DFT (LDA) run on Cs2CdCl3I (I4mm) finished: enthalpy of formation = -1.8 eV per atom
hybrid DFT (HSE06) run on InGa3N3Sb (P3m1) finished: enthalpy of formation = -0.1 eV per atom
MACE-MPA-0 (machine-learned potential) run on TaNb2N3 (P4/mmm) finished: enthalpy of formation = -0.8 eV per atom
hybrid DFT (HSE06) run on MgAc2O4 (I4/mmm) finished: enthalpy of formation = -3.2 eV per atom
PET-MAD-S 1.6 (machine-learned potential) run on HfTi3Zr4N2 (Fmmm) finished: enthalpy of formation = -0.8 eV per atom
DFT (LDA) run on Li3GaI4 (I4/mmm) finished: enthalpy of formation = -1.3 eV per atom
PET-OMat-S (machine-learned potential) run on Sc2AgGa3 (Pmm2) finished: enthalpy of formation = -0.5 eV per atom
DFT (PBEsol) run on SnGeN2 (I-42d) finished: enthalpy of formation = 0.2 eV per atom
DFT (LDA) run on AlCoRuNi (Pmmm) (remark: doubtful: it includes the strain energy of another functional's geometry) finished: enthalpy of formation = -0.2 eV per atom
hybrid DFT (HSE06) run on Hf2AlC (R-3m) finished: enthalpy of formation = -0.8 eV per atom
r2SCAN+rVV10 run on In3AlAs4 (R3m) (remark: doubtful: it includes the strain energy of another functional's geometry) finished: enthalpy of formation = -0.4 eV per atom
DFT (r2SCAN) run on Cd5SSeTe3 (Cm) finished: enthalpy of formation = -0.6 eV per atom